Compound; Space group; System; Method; Remark; Result
interstitial Co in amorphous GeS₂; -; averaged over the lowest-energy site in each cell; DD-PBE0 on r²SCAN geometries; "not checked against measurements; a learned potential made the glass; the guest binds to a flaw of the glass in some cells; charge or spin leaves the guest in some cells; an electronic state is unsure; inside a band"; (+3/+2) defect level above the top of the valence band -0.35 eV
wurtzite ZnO; P63mc; Au on Zn's site, net spin 0 μB at charge +1 and 1 μB at charge 0; DD-r²SCAN; -; "(+1/0) defect level above the top of the valence band 1.33 eV; (+1/0) defect level below the bottom of the conduction band 2.02 eV"